First-principles data

[DFT (r2SCAN)] CaRuNiGa2(100) slab (I-4m2), 6.2 Å film: mean distance to the nearest neighbour = 2.509 Å, distance between the film's outermost nuclei = 4.448 Å, shortest distance between two atoms = 2.301 Å
[DFT-PBEsol] Rb2CrH5 (P4/mmm), Co substitutional on Cr (Co_Cr), 1 in 4 (remark: not the ground state): net spin moment of the cell = 9 μB, largest spin moment on one atom = 2.281 μB
[DFT (LDA)] Ba2IrO3 (Immm), (010) surface, 8.0 Å film (remark: doubtful: it includes the strain energy of another functional's geometry): surface energy = 1.1 J/m2
[hybrid DFT (HSE06)] Ca2Ag (I4/mcm), (101) surface, 12.2 Å film: calculated band gap = 0.0 eV
[DFT (r2SCAN)] zinc tin antimonide (I-42d), Ta substitutional on Zn (Ta_Zn), 1 in 8: substitution energy = 2.7 eV
[optB88-vdW] alumina(100) slab (Cmc21), 9.7 Å film: electron affinity = 6.3 eV [experiment: Al2O3 (amorphous): electron affinity 3 eV]
[DFT (r2SCAN)] K2NiF4-type barium orthostannate, Ag substitutional on Sn (Ag_Sn), 1 in 5: net spin moment of the cell = 1 μB, largest spin moment on one atom = 0.331 μB
[DFT-PBEsol] CdAl4SbAsP2Se (Pm) (remark: doubtful): electron effective mass = 0.34 m_e
[HSEsol+SOC] Ba2LaAu(110) slab (P4mm), 11.1 Å film: density of states within about 0.2 eV of the Fermi level = 1.008 states/eV per atom
[r2SCAN+rVV10] NbMoCr3C2 (Cm): volume = 11 Å³/atom
[DFT (r2SCAN)] rubidium nickel tribromide(10-10) slab (P63/mmc), 6.3 Å film (remark: not the ground state): ionization potential = 5.5 eV
[hybrid DFT (HSE06)] Y5PdCu4(110) slab (P4/mmm), 7.3 Å film: density of states within about 0.2 eV of the Fermi level = 0.653 states/eV per atom
[r2SCAN+D3(BJ)] MgAgCl3 (R-3): electron effective mass = 0.36 m_e
[DFT-PBEsol] GaAl2Sb3 (P2), neutral antisite Ga on the Sb sublattice (Ga_Sb) (next to 3 Al and 1 Ga), 24-atom cell, from the pure elements: formation energy = 1.6 eV
[r2SCAN+SOC] Mg2Pd(101) slab (I4/mcm), 8.4 Å film: work function = 3.8 eV
[DFT (r2SCAN)] CaPdO3 (Cmcm), neutral antisite Pd on the Ca sublattice (Pd_Ca), 30-atom cell: mean outward shift of the defect site's first shell of neighbours = -0.005 Å, largest shift of a host atom = 0.060 Å